Calculated properties

- calcite CaCO3 (space group R-3c, No. 167), ion: Ca, by: vacancy, directions: 3: r2SCAN (on a learned potential's structures, which DFT didn't relax again where its forces were small, with any size correction from that potential's own relaxations) 3D percolation barrier for vacancy-mediated Ca migration 1.33 eV
- CaSnS3 (space group R-3, No. 148), ion: Ca, by: vacancy, directions: 3: PBEsol (on a learned potential's structures, which DFT didn't relax again where its forces were small, with any size correction from that potential's own relaxations) 3D percolation barrier for vacancy-mediated Ca migration 1.53 eV
- Ca4Y2Se7 (space group P-1), ion: Ca, by: vacancy, directions: 3: r2SCAN (on a learned potential's structures, which DFT didn't relax again where its forces were small, with any size correction from that potential's own relaxations) 3D percolation barrier for vacancy-mediated Ca migration 1.68 eV